Crystal	Symmetry	Case	Functional	Remark	Result
WMoN2	P3m1	neutral Mo vacancy, under +1% of biaxial strain in the (0001) plane, 36-atom cell, from the pure elements	PET-OMAD-S (machine-learned potential)	-	formation energy -1.63 eV
NbV	-	(100)-oriented film, around 8 angstroms thick, outermost vanadium swapped out for tungsten	GGA-PBE	doubtful	work function 3.89 eV